Relaxed structures from a DFT study of AlH(CH3) adsorbed on Al/Rh-terminated RhAl(110) precovered with 3.0 CH2CHCH2 per nm²

They can include metastable forms and reference structures, such as a clean host or a free molecule. Learned potentials proposed many of the starting structures, and made any amorphous part.

A slab (Al33C10H19Rh32), relaxed in rev-vdW-DF2 with the first 32 atoms held:
94
Lattice="10.3569 0 0 -3.4523 9.7646 0 0 0 25" pbc="T T F"
Rh 0.863 1.221 6
Al 3.452 1.221 6
Rh 6.042 1.221 6
Al 8.631 1.221 6
Al 0 3.662 6
Rh 2.589 3.662 6
Al 5.178 3.662 6
Rh 7.768 3.662 6
Rh -0.863 6.103 6
Al 1.726 6.103 6
Rh 4.315 6.103 6
Al 6.905 6.103 6
Al -1.726 8.544 6
Rh 0.863 8.544 6
Al 3.452 8.544 6
Rh 6.042 8.544 6
Al 0 0 8.114
Rh 2.589 0 8.114
Al 5.178 0 8.114
Rh 7.768 0 8.114
Rh -0.863 2.441 8.114
Al 1.726 2.441 8.114
Rh 4.315 2.441 8.114
Al 6.905 2.441 8.114
Al -1.726 4.882 8.114
Rh 0.863 4.882 8.114
Al 3.452 4.882 8.114
Rh 6.042 4.882 8.114
Rh -2.589 7.324 8.114
Al 0 7.324 8.114
Rh 2.589 7.324 8.114
Al 5.179 7.324 8.114
Rh 0.878 1.216 10.218
Al 3.446 1.219 10.232
Rh 6.057 1.216 10.21
Rh 2.573 3.674 10.207
Al 5.182 3.679 10.239
Rh 7.76 3.665 10.206
Rh -0.853 6.097 10.203
Rh 4.319 6.103 10.207
Al -1.737 8.536 10.241
Rh 6.034 8.547 10.204
Rh 0.843 8.561 10.218
Al 8.628 1.218 10.258
Al 0.003 3.667 10.269
Al 1.719 6.104 10.255
Al 6.896 6.096 10.255
Al 3.447 8.556 10.267
Rh 4.267 2.401 12.293
Al 1.664 2.497 12.338
Al 6.823 2.473 12.315
Al 3.485 4.845 12.304
Al -1.694 4.854 12.282
Al -0.068 7.355 12.299
Al 5.105 7.357 12.299
Al -3.42 9.747 12.291
Al 1.771 9.745 12.322
Rh 7.797 0.029 12.442
Rh 9.439 2.423 12.365
Rh 0.866 4.94 12.443
Rh 6.036 4.907 12.443
Rh 2.557 7.293 12.358
Rh 7.716 7.284 12.355
Rh -0.886 9.758 12.444
H -1.034 9.534 14.088
Al 3.538 1.337 14.308
C 8.084 1.163 14.537
C 9.254 2.033 14.508
C 1.109 6.08 14.52
C 6.328 6.062 14.533
C 7.545 6.861 14.499
C 2.219 7.028 14.502
C 1.269 4.674 14.604
C 6.3 4.65 14.639
C 4.695 9.517 14.621
H 5.392 6.598 14.745
H 7.118 1.636 14.766
H 2.271 4.299 14.847
H 0.121 6.494 14.766
H -0.194 1.555 14.903
H 7.233 4.15 14.918
H -1.937 6.314 14.88
H 1.959 8 14.94
H 5.666 9.079 14.879
H 9.086 3.005 14.986
H 0.46 4.079 15.026
H 5.398 4.168 15.018
H 3.137 6.626 14.954
H 7.463 7.841 14.981
H 3.838 8.978 15.023
C 3.612 1.403 16.271
H 4.254 2.217 16.642
H 3.998 0.455 16.682
H 2.604 1.551 16.695

A slab (Al33C10H19Rh32), relaxed in rev-vdW-DF2 with the first 32 atoms held:
94
Lattice="10.3569 0 0 -3.4523 9.7646 0 0 0 25" pbc="T T F"
Rh 0.863 1.221 6
Al 3.452 1.221 6
Rh 6.042 1.221 6
Al 8.631 1.221 6
Al 0 3.662 6
Rh 2.589 3.662 6
Al 5.178 3.662 6
Rh 7.768 3.662 6
Rh -0.863 6.103 6
Al 1.726 6.103 6
Rh 4.315 6.103 6
Al 6.905 6.103 6
Al -1.726 8.544 6
Rh 0.863 8.544 6
Al 3.452 8.544 6
Rh 6.042 8.544 6
Al 0 0 8.114
Rh 2.589 0 8.114
Al 5.178 0 8.114
Rh 7.768 0 8.114
Rh -0.863 2.441 8.114
Al 1.726 2.441 8.114
Rh 4.315 2.441 8.114
Al 6.905 2.441 8.114
Al -1.726 4.882 8.114
Rh 0.863 4.882 8.114
Al 3.452 4.882 8.114
Rh 6.042 4.882 8.114
Rh -2.589 7.324 8.114
Al 0 7.324 8.114
Rh 2.589 7.324 8.114
Al 5.179 7.324 8.114
Rh 0.875 1.202 10.213
Al 3.449 1.224 10.221
Rh 6.06 1.218 10.209
Al 0.003 3.664 10.248
Rh 2.582 3.683 10.202
Rh 7.758 3.656 10.205
Rh -0.851 6.102 10.203
Rh 4.313 6.094 10.207
Al 6.897 6.097 10.246
Rh 0.835 8.555 10.216
Al 3.448 8.552 10.249
Rh 6.037 8.557 10.207
Al 8.626 1.218 10.284
Al 5.186 3.68 10.253
Al 1.718 6.106 10.277
Al -1.737 8.534 10.256
Al 8.623 4.896 12.24
Al 5.16 7.312 12.245
Al 5.174 0.025 12.266
Al 1.719 2.448 12.253
Rh 4.278 2.419 12.297
Al 10.337 0.021 12.357
Al 6.887 2.443 12.367
Rh -0.859 2.497 12.363
Rh 0.836 4.887 12.44
Al 3.432 4.877 12.371
Rh 6.043 4.897 12.445
Al 0 7.329 12.353
Rh 7.733 7.289 12.361
Rh 2.612 7.364 12.365
Rh -0.89 9.748 12.446
Rh 4.309 9.734 12.452
H -1.071 9.53 14.083
Al 3.508 1.349 14.3
C -0.452 2.795 14.496
C -0.046 4.196 14.539
C 6.314 6.032 14.539
C 7.467 6.926 14.51
C 2.721 7.869 14.499
C 3.315 9.209 14.517
C 6.363 4.621 14.637
C 1.288 4.663 14.605
C 4.699 9.486 14.624
H 6.088 0.278 14.745
H 5.342 6.497 14.749
H 2.074 3.934 14.833
H -0.832 4.916 14.796
H 0.321 2.103 14.864
H 7.317 4.152 14.899
H -1.975 6.483 14.922
H 1.708 7.851 14.922
H 5.367 8.664 14.894
H 8.456 0.685 15.028
H 8.95 2.611 15.003
H 5.487 4.096 15.019
H 1.468 5.656 15.017
H 3.348 7.105 14.979
H 7.289 7.905 14.966
C 3.55 1.415 16.266
H 4.132 2.269 16.647
H 3.993 0.493 16.679
H 2.529 1.493 16.675

A slab (Al33C10H19Rh32), relaxed in rev-vdW-DF2 with the first 32 atoms held:
94
Lattice="10.3569 0 0 -3.4523 9.7646 0 0 0 25" pbc="T T F"
Rh 0.863 1.221 6
Al 3.452 1.221 6
Rh 6.042 1.221 6
Al 8.631 1.221 6
Al 0 3.662 6
Rh 2.589 3.662 6
Al 5.178 3.662 6
Rh 7.768 3.662 6
Rh -0.863 6.103 6
Al 1.726 6.103 6
Rh 4.315 6.103 6
Al 6.905 6.103 6
Al -1.726 8.544 6
Rh 0.863 8.544 6
Al 3.452 8.544 6
Rh 6.042 8.544 6
Al 0 0 8.114
Rh 2.589 0 8.114
Al 5.178 0 8.114
Rh 7.768 0 8.114
Rh -0.863 2.441 8.114
Al 1.726 2.441 8.114
Rh 4.315 2.441 8.114
Al 6.905 2.441 8.114
Al -1.726 4.882 8.114
Rh 0.863 4.882 8.114
Al 3.452 4.882 8.114
Rh 6.042 4.882 8.114
Rh -2.589 7.324 8.114
Al 0 7.324 8.114
Rh 2.589 7.324 8.114
Al 5.179 7.324 8.114
Rh 0.85 1.225 10.21
Al 3.457 1.223 10.234
Rh 6.021 1.229 10.22
Rh 2.606 3.645 10.223
Al 5.187 3.671 10.241
Rh 7.777 3.655 10.206
Rh -0.867 6.105 10.204
Rh 4.306 6.109 10.201
Al -1.732 8.528 10.239
Rh 0.877 8.532 10.205
Rh 6.047 8.543 10.204
Al 8.632 1.222 10.257
Al 0.001 3.651 10.269
Al 1.731 6.101 10.256
Al 6.912 6.111 10.254
Al 3.448 8.54 10.266
Rh 2.631 0.041 12.293
Al 1.669 2.46 12.329
Al 6.87 2.479 12.292
Al -1.658 4.857 12.291
Al 3.515 4.853 12.298
Al -0.032 7.368 12.308
Al 5.146 7.36 12.287
Al -3.387 9.73 12.322
Al 1.776 9.712 12.328
Rh 7.818 0.014 12.36
Rh 9.455 2.406 12.445
Rh 0.88 4.922 12.364
Rh 6.083 4.933 12.355
Rh 2.59 7.274 12.434
Rh 7.772 7.301 12.44
Rh 4.335 2.45 12.451
H 4.476 2.679 14.094
Al 3.362 1.104 14.308
C 7.83 0.508 14.491
C 8.377 1.863 14.504
C 1.216 5.188 14.508
C 6.262 5.346 14.501
C 2.372 6.075 14.505
C 7.483 6.137 14.53
C -0.603 2.174 14.624
C 2.312 7.487 14.618
C 7.527 7.547 14.64
H 7.665 2.673 14.721
H -1.94 5.589 14.73
H 3.341 5.597 14.708
H 6.815 0.455 14.901
H 0.078 1.361 14.905
H 1.432 4.209 14.948
H 5.392 5.9 14.884
H 1.352 7.929 14.91
H 6.601 8.059 14.924
H -0.329 3.148 15.029
H 6.34 4.366 14.985
H 0.321 5.64 14.961
H -1.921 8.019 15.014
H 3.185 8.01 15.008
H 5.034 9.537 14.976
C 3.281 1.039 16.272
H 2.664 0.205 16.641
H 4.29 0.93 16.704
H 2.858 1.975 16.674

A slab (Al33C10H19Rh32), relaxed in rev-vdW-DF2 with the first 32 atoms held:
94
Lattice="10.3569 0 0 -3.4523 9.7646 0 0 0 25" pbc="T T F"
Rh 0.863 1.221 6
Al 3.452 1.221 6
Rh 6.042 1.221 6
Al 8.631 1.221 6
Al 0 3.662 6
Rh 2.589 3.662 6
Al 5.178 3.662 6
Rh 7.768 3.662 6
Rh -0.863 6.103 6
Al 1.726 6.103 6
Rh 4.315 6.103 6
Al 6.905 6.103 6
Al -1.726 8.544 6
Rh 0.863 8.544 6
Al 3.452 8.544 6
Rh 6.042 8.544 6
Al 0 0 8.114
Rh 2.589 0 8.114
Al 5.178 0 8.114
Rh 7.768 0 8.114
Rh -0.863 2.441 8.114
Al 1.726 2.441 8.114
Rh 4.315 2.441 8.114
Al 6.905 2.441 8.114
Al -1.726 4.882 8.114
Rh 0.863 4.882 8.114
Al 3.452 4.882 8.114
Rh 6.042 4.882 8.114
Rh -2.589 7.324 8.114
Al 0 7.324 8.114
Rh 2.589 7.324 8.114
Al 5.179 7.324 8.114
Rh 0.878 1.199 10.216
Al 3.453 1.218 10.218
Rh 6.061 1.221 10.2
Al 0.01 3.661 10.25
Rh 2.586 3.676 10.205
Rh 7.754 3.662 10.211
Rh -0.845 6.098 10.21
Rh 4.311 6.093 10.209
Al 6.898 6.096 10.248
Rh 0.841 8.55 10.21
Al 3.452 8.552 10.246
Rh 6.038 8.556 10.205
Al 8.635 1.218 10.277
Al 5.19 3.676 10.252
Al 1.723 6.102 10.279
Al -1.736 8.527 10.257
Al 8.627 4.879 12.247
Al 5.186 7.328 12.242
Al 5.182 0.005 12.254
Al 1.736 2.436 12.263
Rh 4.296 2.396 12.293
Al 0 0.01 12.364
Al 6.894 2.425 12.364
Rh -0.834 2.488 12.367
Rh 0.851 4.871 12.449
Al 3.448 4.868 12.364
Al 0.019 7.318 12.354
Rh 7.729 7.27 12.371
Rh 2.625 7.366 12.362
Rh -0.88 9.731 12.438
Rh 4.328 9.751 12.436
Rh 6.04 4.893 12.455
H -0.983 9.451 14.072
Al 3.528 1.323 14.295
C -0.531 2.878 14.506
C -0.022 4.249 14.544
C 6.943 5.45 14.549
C 7.501 6.806 14.513
C 2.782 7.857 14.492
C 3.987 8.675 14.53
C 7.477 0.321 14.611
C 1.345 4.604 14.6
C 5.568 5.131 14.629
H 2.076 3.814 14.815
H 7.634 4.637 14.798
H -0.733 5.034 14.822
H 4.919 8.149 14.772
H 6.548 0.849 14.86
H 0.18 2.142 14.91
H 4.857 5.929 14.862
H 6.837 7.566 14.945
H 1.886 8.381 14.86
H 8.379 0.782 15.01
H 8.848 2.773 14.989
H 5.283 4.151 15.015
H 1.596 5.574 15.025
H -1.861 6.887 14.966
H 2.906 6.899 15.008
C 3.568 1.394 16.261
H 4.095 2.285 16.639
H 4.075 0.506 16.673
H 2.546 1.405 16.675

A slab (Al32C9H15Rh32), relaxed in rev-vdW-DF2 with the first 32 atoms held:
88
Lattice="10.3569 0 0 -3.4523 9.7646 0 0 0 25" pbc="T T F"
Rh 0.863 1.221 6
Al 3.452 1.221 6
Rh 6.042 1.221 6
Al 8.631 1.221 6
Al 0 3.662 6
Rh 2.589 3.662 6
Al 5.178 3.662 6
Rh 7.768 3.662 6
Rh -0.863 6.103 6
Al 1.726 6.103 6
Rh 4.315 6.103 6
Al 6.905 6.103 6
Al -1.726 8.544 6
Rh 0.863 8.544 6
Al 3.452 8.544 6
Rh 6.042 8.544 6
Al 0 0 8.114
Rh 2.589 0 8.114
Al 5.178 0 8.114
Rh 7.768 0 8.114
Rh -0.863 2.441 8.114
Al 1.726 2.441 8.114
Rh 4.315 2.441 8.114
Al 6.905 2.441 8.114
Al -1.726 4.882 8.114
Rh 0.863 4.882 8.114
Al 3.452 4.882 8.114
Rh 6.042 4.882 8.114
Rh -2.589 7.324 8.114
Al 0 7.324 8.114
Rh 2.589 7.324 8.114
Al 5.179 7.324 8.114
Rh 0.835 1.247 10.184
Al 3.447 1.217 10.238
Rh 6.071 1.197 10.204
Rh 2.554 3.68 10.199
Rh 7.755 3.668 10.198
Rh -0.853 6.1 10.202
Rh 4.324 6.098 10.197
Rh 0.888 8.53 10.186
Rh 6.041 8.547 10.204
Al 8.627 1.216 10.267
Al 0.004 3.666 10.285
Al 5.167 3.655 10.253
Al 1.72 6.1 10.265
Al 6.901 6.101 10.266
Al -1.716 8.563 10.253
Al 3.448 8.555 10.283
Rh 4.285 2.423 12.24
Rh 2.595 0.031 12.252
Al 6.818 2.469 12.309
Al 3.485 4.834 12.296
Al -1.69 4.856 12.282
Al -0.077 7.395 12.324
Al 5.111 7.36 12.297
Al -3.375 9.749 12.315
Al 5.147 0.003 12.431
Rh 7.788 0.026 12.444
Al 1.718 2.433 12.443
Rh 9.439 2.417 12.371
Rh 0.864 4.921 12.447
Rh 6.039 4.909 12.432
Rh 2.556 7.285 12.366
Rh 7.727 7.287 12.366
C 8.061 1.15 14.543
C 9.197 2.06 14.514
C 1.136 6.064 14.523
C 6.318 6.061 14.504
C 7.555 6.838 14.497
C 2.293 6.95 14.505
C 6.251 4.65 14.625
C 1.204 4.653 14.622
C 4.717 9.506 14.613
H 0.17 6.541 14.742
H 5.395 6.621 14.713
H 7.078 1.586 14.774
H -0.232 1.624 14.909
H 7.168 4.13 14.921
H 2.173 4.206 14.875
H -1.942 6.263 14.872
H 3.196 6.489 14.93
H 5.705 9.097 14.851
H 8.987 3.03 14.979
H 0.349 4.118 15.03
H 5.334 4.193 15.001
H 7.49 7.803 15.011
H 2.092 7.927 14.957
H 3.883 8.94 15.027
